First-principles data

HSE run on baddeleyite-type HfO2, (La_Hf + H_i) complex, charge +1, spin 1/2, about C1 symmetry, nucleus: Hf with 7 O at 2.02 to 2.47 Å, 2.05 Å from the atom with the most spin (remark: the isotropic part lacks core polarization) finished: ¹⁷⁷Hf HFC principal value Aii (lowest in magnitude) = -21.1 MHz, ¹⁷⁷Hf principal hyperfine coupling constant (middle by magnitude) = -22.0 MHz, ¹⁷⁷Hf HFC principal value Aii (greatest in magnitude) = -24.5 MHz
PBE0-D3(BJ) run on gaseous Ga(dmp)3, dmp: 3-dimethylaminopropyl finished: shortest Ga-C bond length (center to ligand) = 1.996 Å, max. Ga-C bond length (central atom to ligand) = 2.006 Å, shortest Ga-N bond length (center to ligand) = 2.384 Å, max. Ga-N bond length (central atom to ligand) = 4.819 Å, intrinsic atomic orbital charge on the central Ga = 0.70 e, Bader charge of the central Ga atom = 1.35 e
r²SCAN run on interstitial F in amorphous In-Ga-O with an In/Ga atomic ratio of 1/2, charge -1, as a fluoride ion, with F bonded to Ga at 1.94 Å, In at 2.28 Å (remark: a learned potential made the glass) finished: highest harmonic wavenumber of the defect with the host atoms frozen = 380 1/cm, Bader charge of that F = -0.81 e
r2SCAN+rVV10 run on amorphous SiO2 surface bearing 4.1 OH groups per nm², reaction Mo(CO)6 → Mo(CO)5* + CO at a full inhibitor layer of butyltrihydroxysilane (bound by Si(nBu)(OH)3 + H* → SiC4H11O2* + H2O; 2.8 per nm²), 1.45 nm² cell (remark: not checked against measurements; one patch of a glass that a learned potential made; the slab has a lower form) finished: ΔE_rxn (separated reactants → adsorbed products) = 1.15 eV, net reaction energy with reactants and products at infinite separation = 1.50 eV
optB88-vdW//rev-vdW-DF2 run on reaction Zn(Me-amd)(C2H5)* → Zn(Me-amd)* + C2H5* on Ru(0001), Me-amd: N,N'-dimethylacetamidinate (remark: the same calculation in rev-vdW-DF2 missed its lab check; no saddle, as the path falls straight to the products; a reactant or product has no intact minimum) finished: barrier along the proposed path, relative to the gas-phase reactant = -2.86 eV
LC-ωPBE-D3(BJ)/SMD//B3LYP-D4 with no outer waters run on [Cu(C3H4N2)(OH)](aq) + C3H3N2⁻(aq) ⇌ [Cu(C3H3N2)2]⁻(aq) + H2O, ligand, in any protonation state: imidazole (remark: the same calculation in ωB97M-V/SMD missed its lab check; the method's mean absolute error on like measurements is 8.8 log units) finished: decadic logarithm of the complexation constant at 25 °C = 7.4
r²SCAN run on interstitial H in amorphous In-Ga-O with an In/Ga atomic ratio of 1/1, charge +1, as a hydroxyl whose O is bonded to In at 2.16 Å, Ga at 2.16 Å, In at 2.35 Å, with the next O 2.12 Å from H (remark: a learned potential made the glass; this method's wavenumbers just missed their lab check) finished: harmonic O-H stretching frequency = 3506 1/cm, R_O-H = 0.979 Å, Bader charge of H = 0.61 e
r²SCAN run on amorphous oxide of In and Zn in the atomic ratio 2:1, In atom (bonded to 6 O; 3.17 Å from the defect) at interstitial H (charge -1; as a hydroxyl; nearest metals Zn at 2.6 Å, In at 2.7 Å, In at 2.8 Å, Zn at 2.9 Å and In at 3.1 Å) (remark: not checked against measurements; a learned potential made the glass; it may ionize in a larger cell; metals trap two of the electrons, and in HSE06 such forms are almost never as stable as charge +1; without the cell's charged background, about 0.2 eV higher per unit of positive charge; with the core hole its sign may differ) finished: initial-state In 1s binding energy relative to the average for indium in the defect-free film = -0.23 eV, initial-state chemical shift of the In 1s XPS binding energy from the same atom's defect-free value = -0.34 eV
DD-PBE0 run on one added water molecule (whole or as two hydroxyls) in amorphous In-Ga-Zn oxide (In:Ga:Zn = 1:2:1), at a site beside a void where it rests at charge 0 as two hydroxyls, with O bonded to Zn at 2.02 Å, Ga at 2.05 Å, Ga at 2.05 Å, and O bonded to Zn at 2.03 Å, In at 2.12 Å, Fermi level at the conduction band minimum, against water vapour (remark: a learned potential made the glass; not checked against measurements, and a related check on crystals missed; without dispersion; one site in one model) finished: E_f (q = 0) = -1.02 eV
r²SCAN run on amorphous phase of InGaZnO4 (270 K/ps quench), O atom (bonded to 1 In and 2 Ga; 2.85 Å from the defect) at an O vacancy (charge 0; the missing O was bonded to 1 In and 2 Ga; nearest metals Ga at 1.4 Å, Ga at 1.5 Å, In at 2.3 Å, In at 3.3 Å and In at 3.7 Å) (remark: not checked against measurements; a learned potential made the glass; includes a lasting rearrangement of the glass; with the core hole its sign may differ) finished: initial-state O 1s binding energy relative to the average for oxygen in the defect-free film = 0.14 eV, initial-state chemical shift of the O 1s XPS binding energy from the same atom's defect-free value = -0.01 eV
PBE0-D3(BJ)/SMD//B3LYP-D4 run on the aqueous cleavage of the In-O bond of In(OH)2(H2O)-OZn(OH)(H2O)2 (a cluster model of an oxide of In, Ga, Zn or Sn, such as IGZO or ITO) by HF2⁻, 3 further explicit waters, etchant at 1 mol/L, a path on which the metal first binds the new group (remark: this method missed its lab check; includes the metal's uptake of water; the metal may hold too few waters; forms with a further bridge, which can be much lower, were left out) finished: IM3 free energy (ΔG) measured from the separate reactants at 25 °C with a new group other than water attached to the metal before bond cleavage = -15.1 kJ mol⁻¹, ΔG_TS4 relative to the sum of the isolated reactants (In-O scission, T = 25 °C) = -11.8 kJ mol⁻¹, Gibbs energy ΔG of the post-reactive complex relative to the reactants at infinite separation (25 °C) = -20.9 kJ mol⁻¹
RPBE//r2SCAN+rVV10 run on clean Si(001)-2×1, reaction AsH3(g) → AsH2* + H* (dissociative adsorption; AsH2 goes to the Si atom and H to the Ge atom) at the two atoms of one dimer (bare Si and bare Ge), 2.36 nm² cell (remark: r2SCAN+rVV10 missed its lab check on barriers) finished: Ea from the adsorbed state = 0.70 eV, transition state energy with respect to the isolated reactants = 0.23 eV, reverse barrier = 1.59 eV
r2SCAN+rVV10 on rescaled rev-vdW-DF2 geometries run on single aluminum atom substituted into the tungsten lattice 4.4 Å beneath the (110) face (remark: the same calculation in rev-vdW-DF2 missed its lab check on pure metals) finished: ΔE_sub (Al from Al(s), W to W(s)) = 0.06 eV
optB88-vdW//rev-vdW-DF2 run on NH2NH on Hf/N-terminated HfN(100) (remark: the same calculation in rev-vdW-DF2 missed its lab check; the program warned about an electronic state) finished: formation energy relative to NH3(g) and H2(g) = -0.06 eV
r2SCAN+rVV10 run on tantalum cluster (n = 3) on a bare TiC(100) substrate, lowest form found, unreacted with the surface (remark: this method missed its lab check; rests on an intact structure that is metastable against reacting with the surface) finished: energy gain per atom on clustering of isolated adatoms (positive if clustering is favorable) = 0.65 eV, detachment energy of one atom to an isolated adatom = 1.38 eV, excess energy per atom relative to the bulk metal = 1.96 eV, cohesive energy per atom of the adsorbed cluster, including its bonding to the surface, vs. free atoms (positive = bound) = 6.35 eV
r2SCAN+rVV10 with HSE06 band edges run on α-GeTe (R3m), O on Te's site (remark: spin-orbit coupling matters here, and is left out; a lower state may be missing; this method missed its lab check) finished: ε(0/2−) − Ev = 0.41 eV, Ec − ε(0/2−) = 0.30 eV
PBE0-D3(BJ)//ωB97X-D3(BJ) run on dissociative electron capture by gaseous BCl3(OH2) to give BCl2(OH2) + Cl⁻ (remark: not checked against measurements) finished: thermodynamic threshold (T = 0 K) = 1.34 eV
rev-vdW-DF2 run on layer of atomically adsorbed hydrogen on the (110) face of tetragonal MoSi2 terminated by molybdenum and silicon, 1.25 nm² cell (remark: not checked against measurements) finished: mean energy of formation per adsorbate from H2(g) at 0.8 per nm² = -0.23 eV, mean energy of formation per adsorbate from H2(g) at 2.4 per nm² = -0.25 eV, mean energy of formation per adsorbate from H2(g) at 5.6 per nm² = -0.25 eV, mean energy of formation per adsorbate from H2(g) at 8.0 per nm² = -0.27 eV, mean energy of formation per adsorbate from H2(g) at 11.2 per nm² = -0.26 eV, mean energy of formation per adsorbate from H2(g) at 13.6 per nm² = -0.23 eV
transition-state theory with Eckart tunneling on CCSD(T)//ωB97X-D3(BJ) run on gas-phase reaction MoCl4 + CH3OH → Mo(CH3O)Cl3 + HCl (remark: the same calculation in ωB97M-V missed its lab check on rates; its basis overbinds saddles with such heavy atoms, so the barrier is probably too low) finished: decadic logarithm of the reaction rate constant in cm³ per molecule per second at 100 °C in the high-pressure limit = -13.4, decadic logarithm of the reaction rate constant in cm³ per molecule per second at 200 °C in the high-pressure limit = -13.4, decadic logarithm of the reaction rate constant in cm³ per molecule per second at 300 °C in the high-pressure limit = -13.3, decadic logarithm of the reaction rate constant in cm³ per molecule per second at 400 °C in the high-pressure limit = -13.3
r2SCAN+rVV10 with PBEsol's Born charges and ε∞ run on perovskite SrHfO3 with 2 Nb for Hf and 1 Sr vacancy in 8 formula units, lowest arrangement found, stress-free, space group P1, pseudocubic axes a ≤ b ≤ c, single domain at 0 K and fixed strain (remark: this method missed its lab check; the cell is polar, so this may be a frozen ferroelectric's response) finished: average static permittivity ⟨εs⟩ = 41.6, εs along a = 41.2, static relative permittivity along the b axis = 42.7, static εr along c = 40.8
GGA-PBEsol run on Si(110) slab with H atoms on the remaining surface sites, band of the Si-H stretch of SiH bonded to three Si (2 modes per cell) at the reacting site before the step Cl* + H* → HCl(g) (at two bonded surface atoms (Si-Cl and Ge-H)), 1.3 nm² cell (remark: not checked against measurements) finished: IR intensity per cell from the dynamic dipole normal to the surface = 11 km/mol
GGA-PBEsol run on the asymmetric 48.2° grain boundary (5 -7 1)/(-1 -1 1) (Σ15) in L12 Al3Sc (remark: not checked against measurements) finished: grain-boundary energy γGB = 1.08 J/m2
r2SCAN + Boltzmann transport with a constant mean free path run on rutile NbO2, r2SCAN structure (remark: not checked against measurements; the lattice has imaginary phonons at 295 K in one or more functionals) finished: transverse orbital magnetoresistance Δρ/ρ at Bλ = 100 T nm (averaged over three axes) = 0.19 %, transverse orbital magnetoresistance Δρ/ρ at Bλ = 1000 T nm (averaged over three axes) = 11 %, three-axis-averaged longitudinal orbital magnetoresistance at Bλ = 100 T·nm = 0.14 %, three-axis-averaged longitudinal orbital magnetoresistance at Bλ = 1000 T·nm = 7.1 %
HSE run on O vacancy with 2 added H atoms near the amorphous Al2O3/amorphous InGa3Zn2O8 interface, 2.6 Å into the amorphous InGa3Zn2O8 from interface 1 (remark: one site in one model; the passivant doesn't stay bonded at the defect; its depth differs with its charge) finished: net spin magnetic moment in charge state +4 = 0.00 Bohr magnetons
ωB97M-V/C-PCM//B3LYP-D4 run on the aqueous cleavage of the Si-N bond of Si(OH)-NH at a corner of the cage Si4(NH)6, whose other corners bear H (a cluster model of silicon nitride) by H3PO4, 3 further explicit waters, etchant at 1 mol/L, associative path (remark: this method missed its lab check; ωB97M-V's Si-N barriers are far below those from measured etch rates) finished: Δ‡G at 25 °C (greatest increase from the reactants or any preceding local minimum) = 13.2 kJ mol⁻¹, lg(k/s⁻¹) per bond from Eyring theory at 25 °C and c(etchant) = 1 mol/L = 10.5
CCSD(T)//ωB97X-D3(BJ) run on the gas-phase dissociative ionization e⁻ + BMe(NH2)2 → BMe(NH2) + NH2⁺ + 2 e⁻ (remark: not checked against measurements) finished: thermodynamic threshold (T = 0 K) = 16.55 eV
DD-RSH-CAM run on rhombohedral Sb2Te3 (R-3m), B on Te's site, on the 6c site with 3 Sb neighbours at a mean 3.00 Å (remark: this charge state isn't settled) finished: nearest-neighbour B–Te distance, charge state +1 = 2.27 Å, B displacement from the ideal lattice site, charge state +1 = 2.06 Å
r2SCAN-D4//ωB97X-D3(BJ) run on gas-phase dissociation RuCpEt(CO)2 → RuCpEt(CO) + CO (remark: not checked against measurements) finished: bond dissociation energy at 0 K = 1.79 eV
r2SCAN+rVV10 run on superlattice of alternating rutile TiO2 and HfO2 layers in the (100) orientation, 2 and 1 cation planes in turn, stress-free, space group Pnn2, the ideal rutile cell's axes (remark: not checked against measurements; the rutile cell can't hold a distortion that may lower it) finished: unit-cell dimension a = 4.659 Å, lattice parameter b = 4.656 Å, c lattice parameter = 3.070 Å, V/Z = 33.30 Å³
r2SCAN on r2SCAN+rVV10 geometries run on bare Pnma-NiSi(010) (shortest cell edge along b), surface Si atom (bonded to 4 Ni and Si, and to F of the adsorbate; 0.1 Å above the adsorbate-free surface's top heavy atom) beside reacted hexafluorobutadiene (split into C4F5 (on Ni and Si) and F (on Si)), coverage 0.89 per nm² (remark: the thin slab distorts; the surface is metastable, as it has a lower form; other products may be lower) finished: ground-state q_Bader(Si) = 1.25 e, QTAIM charge of Si in the presence of the core hole, including the hole's charge = 0.58 e
r2SCAN+rVV10 run on organosilicate glass (SiCOH) with one methyl group to each Si (modelled as Si22C22O33H66), one H2O molecule, at one cell's bottleneck, centred 1.41 Å from the nearest atom of the undisturbed glass, closest contact H to O 2.10 Å, at the transition state (remark: the glass is a bond-switching model) finished: 7th highest harmonic vibrational wavenumber of the guest in the rigid glass = 180 1/cm, 8th highest harmonic vibrational wavenumber of the guest in the rigid glass = 170 1/cm
transition-state theory on rev-vdW-DF2//r2SCAN+rVV10 run on hydroxylated m-ZrO2(-111) with 4.5 bridging OH/nm², reaction O-H* + Zr(NMe2)4 → O-Zr(NMe2)3* + HNMe2 (Zr(NMe2)4 = tetrakis(dimethylamido)zirconium) at a full inhibitor layer of bis(dimethylamino)dimethylsilane (bound by SiMe2(NMe2)2 + H* → SiC4H12N* + C2H7N; 2.3 per nm²), less one molecule per cell,, 1.33 nm² cell, gas at 10 Pa (remark: not checked against measurements; with estimated vibrations) finished: log10(r_net / s⁻¹) per site at 150 °C, competing reactions neglected = 3.8, log10(r_net / s⁻¹) per site at 250 °C, competing reactions neglected = 1.6, log10(r_net / s⁻¹) per site at 350 °C, competing reactions neglected = 0.1